RPBE//r2SCAN+rVV10 gives bis(cyclopentadienyl)dihydridomolybdenum adsorbed on bare W(110) (1.13 nm² cell) (remark: not checked against measurements; the adsorbed molecule has a nearly broken bond) a molecular adsorption energy (negative if bound) of -2.67 eV.
HSE06-D3(BJ)//r2SCAN+rVV10 gives 3-hexyne adsorbed on Cu$_2$O(100) slab with 5.6 bridge-bonded OH per nm² (native Cu oxide model) (lateral cell area: 1.43 nm²) (remark: not checked against measurements) a molecular adsorption energy (negative if bound) of -0.84 eV.
r2SCAN+rVV10 gives methanesulfonic acid adsorbed on amorphous HfO2 with 6.7 OH per nm² (1.19 nm² cell) (remark: not checked against measurements; one patch of a glass that a learned potential made) a molecular adsorption energy (negative if bound) of -1.21 eV.
HSE06-D3(BJ)//r2SCAN+rVV10 gives MoO2Cl2 adsorbed on a full inhibitor layer of acetylacetone (enol) (bound by Hacac + OH* → C5H7O2* + H2O; 2.0 per nm²), less one molecule per cell, on amorphous TiO2 with 4.1 OH per nm² (1.46 nm² cell) (remark: not checked against measurements; a better pose may have been missed; one patch of a glass that a learned potential made) a molecular adsorption energy (negative if bound) of -1.21 eV.
rev-vdW-DF2//r2SCAN+rVV10 gives bis(cyclopentadienyl)ruthenium adsorbed on a full inhibitor layer of 3-hexyne (bound by hexyne → C6H9* + ½ H2; 2.8 per nm²) on TiN (100), bare (lateral cell area: 1.78 nm²) (remark: not checked against measurements; its electronic state is in doubt) a molecular adsorption energy (negative if bound) of -0.55 eV.
optB88-vdW//r2SCAN+rVV10 gives Hf(NO3)4 adsorbed on methylated amorphous SiO2 (a model of SiOCH), with 2.8 Si-CH3 and 1.4 OH per nm² (1.45 nm² cell) (remark: not checked against measurements; one patch of a glass that a learned potential made; the slab may have a lower form) a molecular adsorption energy (negative if bound) of -1.19 eV.
HSE06-D3(BJ)//r2SCAN+rVV10 predicts that bis(ethylcyclopentadienyl)ruthenium adsorbed on a full inhibitor layer of butanethiol (bound by BuSH + OH* → C4H9S* + H2O; 5.7 per nm²), less one molecule per cell, on native oxide of Co metal (wurtzite CoO(0001) model, 5.7 bridging OH groups per nm²) (lateral cell area: 1.40 nm²) (remark: not checked against measurements) has a molecular adsorption energy (negative if bound) of -0.59 eV.
r2SCAN+rVV10 predicts that (cyclopentadienyl)tris(dimethylamido)hafnium adsorbed on a full inhibitor layer of N,N-dimethylaniline (bound by PhNMe2 → C8H10N* + ½ H2; 1.9 per nm²) on bare (0001) face of ruthenium (lateral cell area: 1.57 nm²) (remark: not checked against measurements) has a molecular adsorption energy (negative if bound) of -0.87 eV.
rev-vdW-DF2//r2SCAN+rVV10 gives MoCl5 adsorbed on a full inhibitor layer of thiophene (bound by thiophene → C4H4S*; 2.6 per nm²), less one molecule per cell, on bare (110) face of molybdenum (lateral cell area: 1.54 nm²) (remark: not checked against measurements) a molecular adsorption energy (negative if bound) of -3.54 eV.
r2SCAN+rVV10 gives MoO2Cl2 adsorbed on a full inhibitor layer of pivalic acid (bound by tBuCOOH + OH* → C5H9O2* + H2O; 3.6 per nm²), less one molecule per cell, on amorphous Al2O3 with 7.2 OH per nm² (1.11 nm² cell) (remark: not checked against measurements; one patch of a glass that a learned potential made; the slab has a lower form) a molecular adsorption energy (negative if bound) of -1.14 eV.
HSE06-D3(BJ)//r2SCAN+rVV10 predicts that SiH4 adsorbed on H-terminated Si(100)-(2×1), one H per surface dimer atom (lateral cell area: 1.18 nm²) (remark: not checked against measurements) has a molecular adsorption energy (negative if bound) of -0.29 eV.
ωB97M-V//r2SCAN+rVV10 gives tetrakis(ethylmethylamido)hafnium adsorbed on β-Si3N4(0001) with 6.0 OH and 6.0 NH per nm² (1.50 nm² cell) (remark: not checked against measurements; the slab has a lower form) a molecular adsorption energy (negative if bound) of -1.12 eV.
r2SCAN+rVV10 predicts that bis(ethylcyclopentadienyl)ruthenium adsorbed on a full inhibitor layer of HCOOH (bound by HCOOH → CHO2* + ½ H2; 6.7 per nm²) on bare (111) face of copper (lateral cell area: 1.48 nm²) (remark: not checked against measurements) has a molecular adsorption energy (negative if bound) of -0.99 eV.
r2SCAN+rVV10 predicts that bis(ethylcyclopentadienyl)ruthenium adsorbed on a full inhibitor layer of butanal (bound by butanal → C4H7O* + ½ H2; 6.1 per nm²), less one molecule per cell, on bare (0001) face of cobalt (lateral cell area: 1.47 nm²) (remark: not checked against measurements; the reference layer relaxed to a lower form) has a molecular adsorption energy (negative if bound) of -0.43 eV.
r2SCAN+rVV10 predicts that aniline adsorbed on Si0.5Ge0.5(100), with OH on each dimer's Si and H on its Ge, on alternate sides of the row (lateral cell area: 1.22 nm²) (remark: not checked against measurements; one random arrangement of the alloy) has a molecular adsorption energy (negative if bound) of -0.76 eV.
rev-vdW-DF2//r2SCAN+rVV10 gives MoCl5 adsorbed on a full inhibitor layer of (dimethylamino)trimethylsilane (bound by SiMe3(NMe2) + H* → SiC3H9* + C2H7N; 2.5 per nm²) on disordered RuO2 layer on Ru(0001), with 3.8 OH per nm² (a model of ruthenium's native oxide) (1.57 nm² cell) (remark: not checked against measurements; its electronic state is in doubt; one patch of a glass that a learned potential made) a molecular adsorption energy (negative if bound) of -0.60 eV.